Calculations on orthorhombic Mg2MnGa3 (Cmcm) with r2SCAN meta-GGA yield a ΔH_f of -0.20 eV per atom.

With r²SCAN+rVV10 shifted to the HSE06 gap, we obtain for tetragonal NpOBr4 (I4/m) a zero-frequency electronic refractive index of 2.39, an ε_inf of 5.70, a 589 nm refractive index of 3.34, a birefringence in the long-wavelength limit of 0.407, an optical birefringence at 589 nm of 1.303 and a photon energy at which the direct absorption coefficient reaches 1 μm⁻¹ of 1.97 eV.

With r²SCAN+rVV10, we obtain for triclinic C15H21NO2 (P-1) an EFG tensor eigenvalue V_zz for N of -7.72 ×10²¹ V/m², an asymmetry parameter η of the N EFG tensor of 0.09, a magnitude of C_Q(N) of 3.81 MHz and a highest pure quadrupole resonance frequency of nitrogen of 2.95 MHz.

Calculations on hexagonal Sc2MgC (P6_3/mmc) with r2SCAN meta-GGA yield a bulk modulus K of 68 GPa.

With r2SCAN meta-GGA, we obtain for rhombohedral YMgAu4Zn2 (R-3m) a shear modulus of 29.2 GPa, an E of 79.5 GPa, a transverse contraction ratio of 0.36, a density of 11.7 g cm⁻³, a bulk modulus of 93.7 GPa and an A^U of 2.0.

With r²SCAN+U, we obtain for delafossite CoPdO2 a wavelength of the dip in R(λ) of 520 nm and a R at the reflectance dip of 32 %.

With r2SCAN meta-GGA, we obtain for orthorhombic Pd5Al2 (Pnma) a Pd 4d orbital occupancy per atom of 9.4, an occupied Pd 4d band center relative to the Fermi level of -3.12 eV, an Al 3p orbital occupancy per atom of 1.9 and an occupied Al 3p band center relative to the Fermi level of -4.02 eV.

With r2SCAN meta-GGA, we obtain for cubic Sc12Cu6Sn (Im-3) a magnitude of C_Q(Cu) of 36.1 MHz, a highest pure quadrupole resonance frequency of copper of 20.7 MHz and an EFG tensor eigenvalue V_zz for Sn of 0.00 ×10²¹ V/m².

Calculations on trigonal La4Ag3Au2 (P-3m1) with r2SCAN meta-GGA yield an Au 5d orbital occupancy per atom of 9.5 and an occupied Au 5d band center relative to the Fermi level of -5.09 eV.

Calculations on CaIn2As2 (P63/mmc) with r²SCAN + SOC yield a SOC-induced valence-band spin splitting of 0.00 meV, a k-linear spin-splitting coefficient of the valence band of 0.00 eV Å, a conduction band spin-splitting energy of 0.00 meV and a spin-splitting strength α in the conduction band of 0.00 eV Å.

With r2SCAN meta-GGA, we obtain for triclinic Ag7IrF12 (P-1) a stiffness matrix element C11 of 59.6 GPa, a stiffness matrix element C12 of 42.2 GPa, a stiffness matrix element C13 of 35.7 GPa, a stiffness matrix element C22 of 56.5 GPa, a stiffness matrix element C23 of 43.2 GPa and a stiffness matrix element C33 of 58.0 GPa.

With r²SCAN+U, we obtain for monoclinic MgMnSi2O6 (C2/c) a bulk-to-shear modulus ratio of 2.01, a longitudinal sound velocity v_L of 7.22 km s⁻¹, a transverse elastic wave velocity v_t of 3.95 km s⁻¹, an average speed of sound of 4.40 km s⁻¹, a Θ_D of 582 K and a minimum phonon thermal conductivity of 1.7 W/mK.